DFT results

We ran PBEsol on Mo4VCo5 (P4/mmm) (on the lattice of Nb4VCo5) (remark: doubtful) and found that its largest local spin magnetic moment μ$_{spin}$ is 0.534 Bohr magnetons.